DFT results

When ScBN2 in Pmma (on the lattice of AlBN2) is calculated with rev-vdW-DF2, the DOS within ~0.2 eV of EF is 0.178 states/eV per atom.
We ran MACE-MPA-0 (machine-learned potential) on the Ti-V-Mo-Mn compound Ti3V3MoMn in R-3, no. 148 and found that its polycrystalline shear modulus in the Voigt-Reuss-Hill approximation is 27.43 GPa, its E_VRH is 75.46 GPa, its single-crystal elastic constant C11 is 137.0 GPa, its single-crystal elastic constant C12 is 90.06 GPa, its single-crystal elastic constant C13 is 80.15 GPa and its single-crystal elastic constant C33 is 136.6 GPa.